{"compound": "Si dangling bond with three N back-bonds plus an added H atom near the interface between Si3N4 and the polar faces of Al0.25Ga0.75N", "system": "a-Si3N4/Al0.25Ga0.75N(000-1) N-face, interface 2, 5.1 Å into the a-Si3N4", "method": "HISS", "remark": "one site in one model; a lower structure may be missing; not checked against measurements", "ΔE(passivation) with H2 molecules as the source or sink of atoms, for ε_F at midgap in Al0.25Ga0.75N (negative values exothermic) [eV]": -1.83}
{"compound": "Al on Ga's site with added H near the interface of amorphous Al2O3 on β-Ga2O3(-201)", "system": "0.5 Å into β-Ga2O3 from interface 1", "method": "HISS", "remark": "one site in one model; not checked against measurements", "passivation reaction energy (negative if exothermic) exchanging atoms with H2 molecules (Fermi level at mid-gap of β-Ga2O3) [eV]": -1.31}
{"compound": "C on N's site with added H near the interface of Al2O3 on GaN(0001)", "system": "6.1 Å into the GaN from interface 2, the N face, (000-1), of GaN against Al2O3", "method": "HISS", "remark": "one site in one model; not checked against measurements", "ΔE(passivation) with H2 molecules as the source or sink of atoms, for ε_F at midgap in GaN (negative values exothermic) [eV]": -0.27}
{"compound": "As on Ga's site with added H near the interface of Al2O3 on cation-terminated In0.5Ga0.5As(001)", "system": "9.3 Å into the In0.5Ga0.5As from interface 2, the lower cation-terminated (001) face of In0.5Ga0.5As against Al2O3", "method": "HISS", "remark": "one site in one model; the passivant doesn't stay bonded at the defect; not checked against measurements", "ΔE(passivation) with H2 molecules as the source or sink of atoms, for ε_F at midgap in In0.5Ga0.5As (negative values exothermic) [eV]": 0.07}
{"compound": "Si dangling bond (backed by three O) with added H near the interface of SiO2 on Si(001) under 1.5% biaxial compression", "system": "3.3 Å into the a-SiO2 from interface 2", "method": "r2SCAN", "remark": "one site in one model; a lower structure may be missing; the same calculation in HSE06 missed its lab check", "E(products) − E(reactants) for passivation by atom exchange with molecular H2, with ε_F at silicon midgap [eV]": -1.87}
{"compound": "V_O–H pair near the orthorhombic Hf0.5Zr0.5O2(100)/amorphous SiO2 heterointerface", "system": "1.9 Å into the a-SiO2 from interface 1", "method": "HISS", "remark": "one site in one model; the passivant doesn't stay bonded at the defect; not checked against measurements", "passivation reaction energy (negative if exothermic) exchanging atoms with H2 molecules, Fermi level at mid-gap of orthorhombic Hf0.5Zr0.5O2 [eV]": -1.48}
{"compound": "Ga vacancy with added 2 H near the interface of pseudomorphic Al0.25Ga0.75N on GaN(0001)", "system": "4.2 Å into the Al0.25Ga0.75N from interface 1, the Ga face, (0001), of GaN against Al0.25Ga0.75N", "method": "HISS", "remark": "one site in one model; not checked against measurements", "ΔE(passivation) with H2 molecules as the source or sink of atoms, for ε_F at midgap in GaN (negative values exothermic) [eV]": -5.35}